Calculated properties

H-terminated Si(111) (one H per surface Si atom), etch step (*Si)3Si• + CCl4(g) → (*Si)3SiCl + CCl3(g) (the dangling bond taking Cl from CCl4), computational cell spanning 1.15 nm² in the surface plane | HSE06-D3(BJ)//r2SCAN+rVV10 (remark: its k-points omit Γ, so the gap may be too wide) | computed thin-slab bandgap (before the etch step, surface states included): 1.49 eV | slab HOMO energy vs. vacuum before the reaction step: -5.30 eV | E_LUMO − E_vac of the slab before reaction: -3.80 eV | computed post-step slab gap (thin slab, incl. surface states, free of gaseous products): 1.85 eV | vacuum-aligned highest occupied level of the product slab, free of gaseous products: -5.50 eV | lowest unoccupied eigenvalue of the reacted slab, referenced to the vacuum level, with no gas-phase products present: -3.66 eV